First-principles data

BaSr2MgSi2O8 (P-3m1, no. 164), Ba vacancy | DD-RSH-CAM (remark: further charges may be stable) | acceptor ionization energy (0/-) 2.19 eV | charge-state transition level (0/-) under the CBM 6.36 eV
cubic In2O3, Zr-on-In substitution, site 24d at 0.28 0 0.25 | r2SCAN with HSE06 band edges (remark: further charges may be stable; Its formation energy is below zero at every Fermi level, so either the crystal takes up this defect in bulk, or a competing phase that would limit it isn't listed) | charge-state transition level (+/0) referenced to the VBM 2.57 eV